Simulation summary

dimerized silicon (100)-(2×1) whose dimers each carry one hydrogen atom and one OH group, the latter always on the same side of the row, reaction O-H* + SiH3(NiPr2) → O-SiH3* + HNiPr2 (first ligand exchange), 1.18 nm² cell; rev-vdW-DF2//r2SCAN+rVV10 (remark: r2SCAN+rVV10 missed its lab check on barriers); barrier height ΔE‡ referenced to the adsorbed reactant state: 0.32 eV; barrier height measured from the separated reactants: -0.40 eV; backward activation energy from the adsorbed product complex: 0.67 eV; overall energy barrier including desorption (largest rise from any state to a subsequent one): 0.36 eV
a-SiO₂ with 4.1 F/nm², reaction F* + RuO4 → RuO4F* (bound by one of its O in the place of that F), 1.45 nm² cell; optB88-vdW//r2SCAN+rVV10 (remark: r2SCAN+rVV10 missed its lab check on barriers; one patch of a glass that a learned potential made; the saddle may be that of another motion; the slab has a lower form); transition-state energy relative to the adsorbed state: 1.56 eV; energy of the transition state with respect to the separated reactants: 0.96 eV
otherwise clean Si(001)-2×1, with its top layer of Ge, reaction SiH2CH3* → SiH2* + CH3* (decomposition of an adsorbed fragment; the group's CH3 moves to a surface Ge atom that is two bonds from its site, and its Si atom bonds to a surface Ge atom that is two bonds from its site) at the two atoms of one dimer (Ge-SiH2CH3 and Ge-H), 2.36 nm² cell; rev-vdW-DF2//r2SCAN+rVV10 (remark: r2SCAN+rVV10 missed its lab check on barriers; a state with two lone dangling bonds may have a lower, spin-polarized form; a structure isn't fully relaxed); activation energy barrier (Ea): 1.65 eV; reverse barrier: 1.18 eV
m-HfO₂(1̄11) surface with mixed hydroxylation, 2.3 bridging and 2.3 terminal OH per nm², reaction O-H* + O-MoO2Cl* → (O)2MoO2* + HCl (later ligand exchange; following O-H* + MoO2Cl2 → O-MoO2Cl* + HCl; the grafted Mo is bonded to two O of the surface), 1.31 nm² cell; ωB97M-V//r2SCAN+rVV10 (remark: r2SCAN+rVV10 missed its lab check on barriers; a higher saddle may lie on the way; a lower path may exist; the saddle may be that of another motion); activation energy barrier (Ea): 3.22 eV; ΔE‡_rev (referenced to an intermediate): 0.49 eV
amorphous Si3N4 with 4.3 NH2 and 4.3 NH per nm², reaction NH2* + phenol → OPh* + NH3, 1.16 nm² cell; rev-vdW-DF2//r2SCAN+rVV10 (remark: r2SCAN+rVV10 missed its lab check on barriers; its edge-sharing tetrahedra may be unusually reactive; one patch of a glass that a learned potential made; the slab has a lower form); transition-state energy relative to the adsorbed state: 1.13 eV; energy of the transition state with respect to the separated reactants: 0.12 eV